Calculated properties

compound, space group, case, theory, remark, result
In4AlGaTe2Se4, Cm, -, HSE06+D3, -, calculated electronic band gap 1.33 eV
GeBi2Se4, R-3m, "neutral Ge-on-Bi antisite, under +0.8% of biaxial strain in the (0001) plane (on the ordered crystal's own axes), 28-atom cell, from the pure elements", BEEF-vdW, doubtful: it includes the strain energy of another functional's geometry, formation energy E_f -0.56 eV